First-principles data

Task: estimate the r2SCAN result for CaCuS₂TeY [Cmcm] (temperature: 600 K).
Answer: upper cut-off frequency enclosing 50% of the integrated spectral thermal conductivity κ(ω) for 100 nm grains 51 1/cm and upper cut-off frequency enclosing 90% of the integrated spectral thermal conductivity κ(ω) for 100 nm grains 129 1/cm

Q: What does r²SCAN+U give for FeO₆Sc₂Sn [P1] (temperature: 300 K)?
A: The upper cut-off frequency enclosing 50% of the integrated spectral thermal conductivity κ(ω) for 100 nm grains is 91 1/cm and the upper cut-off frequency enclosing 90% of the integrated spectral thermal conductivity κ(ω) for 100 nm grains is 229 1/cm.

Q: What does r2SCAN give for CaSnSr [Pnma] (temperature: 600 K)?
A: The upper cut-off frequency enclosing 50% of the integrated spectral thermal conductivity κ(ω) for 100 nm grains is 45 1/cm and the upper cut-off frequency enclosing 90% of the integrated spectral thermal conductivity κ(ω) for 100 nm grains is 83 1/cm.

Q: What does r2SCAN give for CrN₃Zn₂ [Cmc2₁] (temperature: 600 K)?
A: The upper cut-off frequency enclosing 50% of the integrated spectral thermal conductivity κ(ω) for 100 nm grains is 79 1/cm and the upper cut-off frequency enclosing 90% of the integrated spectral thermal conductivity κ(ω) for 100 nm grains is 179 1/cm.

Q: What does r2SCAN give for N₂S₃Sm₄ [C2/m] (temperature: 600 K)?
A: The upper cut-off frequency enclosing 50% of the integrated spectral thermal conductivity κ(ω) for 100 nm grains is 68 1/cm and the upper cut-off frequency enclosing 90% of the integrated spectral thermal conductivity κ(ω) for 100 nm grains is 175 1/cm.

Task: estimate the r²SCAN+rVV10 result for As₂Ca₄Te [Fd3̄m] (temperature: 300 K).
Answer: upper cut-off frequency enclosing 50% of the integrated spectral thermal conductivity κ(ω) for 100 nm grains 62 1/cm and upper cut-off frequency enclosing 90% of the integrated spectral thermal conductivity κ(ω) for 100 nm grains 118 1/cm

Task: estimate the r²SCAN+rVV10 result for CuCd2GaTe4 [I-42m] (at 300 K).
Answer: upper cut-off frequency enclosing 50% of the integrated spectral thermal conductivity κ(ω) for 100 nm grains 37 1/cm and upper cut-off frequency enclosing 90% of the integrated spectral thermal conductivity κ(ω) for 100 nm grains 94 1/cm

Q: What does r2SCAN give for calcium tantalum oxynitride [Pmc2₁] (temperature: 600 K)?
A: The upper cut-off frequency enclosing 50% of the integrated spectral thermal conductivity κ(ω) for 100 nm grains is 82 1/cm and the upper cut-off frequency enclosing 90% of the integrated spectral thermal conductivity κ(ω) for 100 nm grains is 653 1/cm.

Task: estimate the r2SCAN result for GaRuO4 [P21/c] (at 300 K).
Answer: upper cut-off frequency enclosing 50% of the integrated spectral thermal conductivity κ(ω) for 100 nm grains 122 1/cm and upper cut-off frequency enclosing 90% of the integrated spectral thermal conductivity κ(ω) for 100 nm grains 261 1/cm

Q: What does r2SCAN give for Hf3Ge [P42/n] (at 300 K)?
A: The upper cut-off frequency enclosing 50% of the integrated spectral thermal conductivity κ(ω) for 100 nm grains is 50 1/cm and the upper cut-off frequency enclosing 90% of the integrated spectral thermal conductivity κ(ω) for 100 nm grains is 106 1/cm.

Task: estimate the r²SCAN+rVV10 result for NdBr3 [Cmcm] (at 600 K).
Answer: upper cut-off frequency enclosing 50% of the integrated spectral thermal conductivity κ(ω) for 100 nm grains 45 1/cm and upper cut-off frequency enclosing 90% of the integrated spectral thermal conductivity κ(ω) for 100 nm grains 120 1/cm

Task: estimate the r²SCAN+rVV10 result for AlCa₃Sb₃ [Pnma] (temperature: 600 K).
Answer: upper cut-off frequency enclosing 50% of the integrated spectral thermal conductivity κ(ω) for 100 nm grains 45 1/cm and upper cut-off frequency enclosing 90% of the integrated spectral thermal conductivity κ(ω) for 100 nm grains 94 1/cm